Calculated properties

Compound  Symmetry  Method  Result
Sr₃Ga₂S₆  C2/c, monoclinic  DFT (r2SCAN)  calculated smallest direct gap 3.33 eV
NaCo5S8  C2/m  r2SCAN shifted to the HSE06 gap  refractive index n along [010] at λ = 589 nm 3.79; nc(589 nm) 4.54; index of refraction for 589 nm light polarized perpendicular to the bc-plane 4.92
K₂PbUSe₄  P2/m, monoclinic  r2SCAN+rVV10  me* along b 2.7 mₑ; me*[001] 6.2 mₑ
SrSn3Sb4  Pnma  r2SCAN+rVV10  real part of the relative permittivity at 633 nm 24; imaginary part of the dielectric function at 633 nm 20